Simulation summary

Task: estimate the r2SCAN result for Pb [Fm$\bar{3}$m].
Answer: average interband ε₂ between 800 and 2500 nm 5.7

Task: estimate the r2SCAN result for MgTiNi2Sn2 [R3m].
Answer: average Bader charge of Mg 1.58 e, average Bader charge of Ti 1.40 e, average Bader charge of Ni -1.15 e and average Bader charge of Sn -0.34 e

Task: estimate the r2SCAN result for silver antimonide (Ag$_4$Sb) [I4/m].
Answer: reflectance at 450 nm 62 %, reflectance at 550 nm 66 %, reflectance at 633 nm 65 % and reflectance at 650 nm 64 %

Task: estimate the r2SCAN result for intermetallic Sr$_5$Ag$_4$In [P4/mmm].
Answer: Sr 4d projected DOS at the Fermi level (states/eV per Sr atom) 0.85, Ag 4d projected DOS at the Fermi level (states/eV per Ag atom) 0.029, In 5s projected DOS at the Fermi level (states/eV per In atom) 0.036 and In 5p projected DOS at the Fermi level (states/eV per In atom) 0.72